Calculated properties

Ta$_2$Ti$_2$VN$_5$ in P$\bar{6}$m2; DFT (r2SCAN); phonon contribution to the basal-plane electrical resistivity at 300 K 60.26 μΩ·cm; phonon-limited resistivity along the c axis at 300 K 440.0 μΩ·cm; electron-phonon coupling constant λ 1.026; electron mean free path (EMFP) at 300 K 3.816 nm
D03 Cu$_3$Al; optPBE-vdW; theoretical energy band gap 0.00 eV
Sr$_2$CaMoO$_6$ in C2/m; hybrid DFT (HSE06); min. optical phonon freq. at Γ (imag. as negative) 70.78 cm-1
NaSnAs in R3m; DFT-LDA (remark: doubtful: the gap is so narrow that the bands may be inverted); electron effective mass m* 0.26 m_0